crystal & space group & system & theory & remark & surface energy γ [J m-2] \\
\hline
TiPt2 & Immm & (015) surface & DFT (r2SCAN) & - & 2.10 \\
Zr6Pd16Si7 & Fm-3m & (331) surface & DFT (r2SCAN) & - & 1.80 \\
(110)-oriented Zn$_{3}$HgO$_{4}$ surface & No. 31 & - & DFT (r2SCAN) & - & 0.87 \\
(100)-oriented MoNb$_{3}$BS$_{4}$ surface & No. 140 & - & DFT (r2SCAN) & - & 0.01 \\
La6PdGa2 & P-62m & (11-22) surface & DFT (r2SCAN) & - & 0.90 \\
(001)-oriented Ti$_{2}$Zr$_{3}$Si$_{3}$ surface & No. 42 & - & DFT (r2SCAN) & - & 1.79 \\
($\bar{1}$11)-oriented La$_{8}$Rb$_{8}$Cs$_{16}$H$_{4}$OF$_{42}$ surface & No. 1 & - & DFT (r2SCAN) & perhaps lowered by a distortion & 0.26 \\
(011)-oriented FeMn$_{3}$ surface & No. 47 & - & DFT (r2SCAN) & - & 2.17 \\